Computed values

Q: What does DFT-PBEsol give for Ca4Pt3Ag [R-3m]?
A: The volume is 21 Å³/atom.

Q: What does DFT (r2SCAN) give for V$_2$PdAu$_5$ intermetallic [I4/mmm]?
A: The volume is 17 Å³/atom.

Task: estimate the PET-OMat-S (machine-learned potential) result for TaTiNb22 [C2/m].
Answer: volume 18 Å³/atom

Task: estimate the DFT-PBEsol result for ordered BaLa$_3$Te$_{1.5}$S$_{2.5}$ [Imm2].
Answer: volume 29 Å³/atom

Task: estimate the MACE-MPA-0 (machine-learned potential) result for Hg$_2$Zn$_4$S$_2$TeSe$_3$ [Cm].
Answer: volume 26 Å³/atom

Task: estimate the vdW-DF3-opt2 result for ZrAg$_4$ intermetallic [C2/m].
Answer: volume 18 Å³/atom

Task: estimate the DFT (r2SCAN) result for BeCdSn2As4 [I-4].
Answer: volume 25 Å³/atom

Q: What does WC give for ordered Zn$_{0.5}$Mg$_{0.25}$Cd$_{0.25}$S$_{0.75}$Se$_{0.25}$ [Pm]?
A: The volume is 22 Å³/atom.

Task: estimate the DFT (r2SCAN) result for the magnesium zinc selenide MgZn$_2$Se$_3$ [I$\bar{4}$m2].
Answer: volume 24 Å³/atom

Q: What does PBEsol+D3 give for ZnPI [P21/m]?
A: The volume is 26 Å³/atom.

Q: What does EAM (force field) give for Ti2MoCo [P4/mmm]?
A: The volume is 16 Å³/atom.

Task: estimate the PET-MAD-S 1.6 (machine-learned potential) result for Ag$_6$Al intermetallic [I4/mmm].
Answer: volume 17 Å³/atom

Task: estimate the DFT (r2SCAN) result for MnPdCo3Ni3 [Pm].
Answer: volume 12 Å³/atom

Task: estimate the MACE-MPA-0 (machine-learned potential) result for Zr$_4$FeRu$_3$Co$_{16}$ intermetallic [P$\bar{4}$3m].
Answer: volume 13 Å³/atom

Task: estimate the DFT (LDA) result for SrCa2P2 [P-3m1].
Answer: volume 27 Å³/atom

Q: What does DFT (r2SCAN) give for Ba$_9$Ga$_4$ intermetallic [I4/m]?
A: The volume is 41 Å³/atom.

Task: estimate the DFT (r2SCAN) result for SrMgGa [Pnma].
Answer: volume 27 Å³/atom

Task: estimate the PET-OMat-S (machine-learned potential) result for Y$_2$PTe [P6$_3$/mmc].
Answer: volume 26 Å³/atom

Q: What does PET-OMAD-S (machine-learned potential) give for the lanthanum yttrium arsenide LaY$_5$As$_6$ [C2/m]?
A: The volume is 25 Å³/atom.

Q: What does DFT-PBEsol give for the cobalt copper nickel phosphide Co$_4$Cu$_3$NiP$_4$ [I$\bar{4}$2m]?
A: The volume is 11 Å³/atom.

Task: estimate the PET-OMAD-S (machine-learned potential) result for Ba$_2$AgCu intermetallic [P2$_1$/m].
Answer: volume 32 Å³/atom

Q: What does PET-OMat-S (machine-learned potential) give for InAu$_3$Sn intermetallic [Pmmn]?
A: The volume is 22 Å³/atom.

Task: estimate the PET-MAD-S 1.6+D3(BJ) (machine-learned potential) result for the radium calcium arsenide RaCa$_2$As$_2$ [P$\bar{3}$m1].
Answer: volume 34 Å³/atom

Task: estimate the SCAN+rVV10 result for the hafnium tantalum tungsten silicide HfTa$_2$WSi$_2$ [Fmm2].
Answer: volume 16 Å³/atom